DFT results

When Ni3Al (Cu3Au type, Pm-3m) is measured, the formation enthalpy is -37.6 kcal/mol, or -0.408 eV/atom. With MS-PBEl, we obtain for trinickel aluminide (Pmmn, orthorhombic) (remark: doubtful: it includes the strain energy of another functional's geometry) an energy of formation of -0.4 eV/atom.